Calculated properties

Task: estimate the r2SCAN result for the Te_{Sb} defect (site 4 of 4) in HgGa₄Sb₄Se (No. 8) (1 in every 12 substituted).
Answer: lattice constant a 7.580 Å, lattice constant b 4.357 Å, lattice constant c 17.96 Å, mean distance from the doped site to its 4 nearest neighbours 2.818 Å and change in volume per atom 1.487 %

Q: What does SevenNet-l3i5 (machine-learned potential) give for NaRuBi₂O₆ (No. 14) (remark: not the ground state)?
A: The bulk modulus is 56 GPa.